DFT (r2SCAN) predicts that K3AgPb2O6 (space group #12) has an E_f of -1.20 eV/atom. DFT (r2SCAN) predicts that La3RuC4 (space group C2/m) has an E_f of -0.34 eV/atom. r2SCAN+U+rVV10 gives AgMnSbCl6 (space group #163) an E_f of -1.10 eV/atom. r2SCAN+U gives Ba3Cu2Al2F16 (space group #4) an E_f of -3.54 eV/atom. DFT (r2SCAN) gives Ce3AuS6 (space group #36) an E_f of -1.81 eV/atom. DFT (r2SCAN) predicts that LuTiGe (space group #129) has an E_f of -0.78 eV/atom. r2SCAN+rVV10 gives C11H16Cu3N6OS3 (space group P-1) an E_f of -0.05 eV/atom. DFT (r2SCAN) gives PdPt7Cu4 (space group P-3m1) an E_f of -0.13 eV/atom. r2SCAN+U gives K3Sc3MoO8 (space group #12) an E_f of -2.91 eV/atom. DFT (r2SCAN) gives CaAu3Al2 (space group Pnma) an E_f of -0.66 eV/atom. r2SCAN+rVV10 gives RbSe3S (space group #2) an E_f of -0.43 eV/atom. DFT (r2SCAN) predicts that TiCu5Zn2 (space group #139) has an E_f of -0.07 eV/atom. r2SCAN+rVV10 predicts that NaPbInCl6 (space group #163) has an E_f of -1.59 eV/atom. r2SCAN+U+rVV10 gives MoOI2 (space group C2/m) an E_f of -0.86 eV/atom. DFT (r2SCAN) predicts that BaIrAs2 (space group Cmcm) has an E_f of -0.84 eV/atom. DFT (r2SCAN) predicts that Cr5C2 (space group #15) has an E_f of 0.09 eV/atom.